Computed values

r2SCAN gives an O atom (bonded to 1 In and 2 Ga; 2.61 Å from the defect) at an O vacancy holding one H (charge -1; as H on metal; the missing O was bonded to 2 In and 2 Zn; nearest metals Zn at 1.7 Å, Zn at 1.9 Å, In at 2.7 Å, In at 2.7 Å and Ga at 3.2 Å) in a-InGaZnO4 model prepared by cooling at 270 K/ps (remark: not checked against measurements; a learned potential made the glass; metals trap two of the electrons, and in HSE06 such forms are almost never as stable as charge +1; includes a lasting rearrangement of the glass; without the cell's charged background, about 0.2 eV higher per unit of positive charge; with the core hole its sign may differ) an initial-state O 1s binding-energy shift (relative to its element's mean in the defect-free film) of 0.01 eV and an initial-state O 1s binding-energy shift (relative to the same atom without the defect) of -0.02 eV.